formula, space group, case, functional, remark, calculated bandgap [eV]
TiNi₅, "Cmmm, No. 65", "uniaxial [001] strain of -3%, laterally clamped", hybrid DFT (HSE06), -, 0.00
ordered Mg₀.₅Zn₀.₅Te, "P4̄m2, No. 115", -1.5% (001) biaxial strain, DD-RSH-CAM, -, 3.03
RhAg₄, "I4/m, No. 87", uniaxial strain ε = -2.4% along [001], DFT (PBEsol), -, 0.00
VMnIrNi, "Pmmm, No. 47", -, DFT (r2SCAN), doubtful, 0.00
GeF₄, "I4̄3m, No. 217", external pressure of 2 GPa, DFT (LDA), -, 5.24
Ti4Nb4SeS3, I4mm, -, r²SCAN+D3(BJ), -, 0.00
TaF₄, "Fmmm, No. 69", -, hybrid DFT (HSE06), -, 0.00
Mg3SSe2, Immm, -, hybrid DFT (HSE06), -, 2.90
TaMoPtNi, "Pmmm, No. 47", -, DFT (PBEsol), -, 0.00
Mn₂VAl₃, "P4/mmm, No. 123", -, DFT (r2SCAN), -, 0.00
KCd₂InSe₄, "I4̄2m, No. 121", +1% (001) biaxial strain, DSH, -, 1.89
BI₃, "P6₃/m, No. 176", -, r²SCAN+D4, -, 2.97